Calculated properties

Task: estimate the r²SCAN+rVV10 result for Pmmn Ag3Sn(001) on R-3m KPrO2(0001).
Answer: minimum interfacial distance 3.20 angstrom and interface dipole barrier 2.52 eV

Q: What does r²SCAN+rVV10 give for the Mo2GaC(0001)/CrCl3(0001) interface?
A: The minimum interfacial distance is 2.53 angstrom and the interface dipole barrier is -0.500 eV.

Q: What does r²SCAN+rVV10 give for the VP(10-10)/K3AuO(110) interface?
A: The minimum interfacial distance is 3.14 angstrom and the interface dipole barrier is 3.04 eV.

Task: estimate the r²SCAN+rVV10 result for the NbRh3(100)/Ba2ZrO4(001) interface.
Answer: minimum interfacial distance 2.08 angstrom and interface dipole barrier 4.67 eV

Task: estimate the r²SCAN+rVV10 result for R3m GeTe(11-20) on I-42d SiO2(100).
Answer: minimum interfacial distance 1.81 angstrom

Task: estimate the r²SCAN+rVV10 result for the TaAs(001)/As2Se3(010) interface.
Answer: minimum interfacial distance 2.44 angstrom and interface dipole barrier -0.253 eV

Q: What does r²SCAN+rVV10 give for the ThTe(100)/Y3Al5O12(100) interface?
A: The minimum interfacial distance is 2.27 angstrom and the interface dipole barrier is 1.39 eV.

Task: estimate the r²SCAN+rVV10 result for the Cr3C2(001)/cubic CdS(110) interface.
Answer: minimum interfacial distance 2.19 angstrom and interface dipole barrier 0.314 eV

Task: estimate the r²SCAN+rVV10 result for the YSi(010)/MgTa2O6(101) interface.
Answer: minimum interfacial distance 2.12 angstrom and interface dipole barrier -1.43 eV

Q: What does r²SCAN+rVV10 give for P6222 CrSi2(10-10) on Fm-3m Xe(110)?
A: The minimum interfacial distance is 2.80 angstrom.

Task: estimate the r²SCAN+rVV10 result for the Cu3Au(111)/Sr2Si(100) interface.
Answer: minimum interfacial distance 2.38 angstrom and interface dipole barrier 3.27 eV

Q: What does r²SCAN+rVV10 give for the Pb(110)/Ca2Ge(100) interface, fit 2?
A: The minimum interfacial distance is 3.02 angstrom and the interface dipole barrier is 1.74 eV.